First-principles data

Pb4SnS3Se2 in I4/mmm | AM05 | computed minimum vertical band gap: 0.179 eV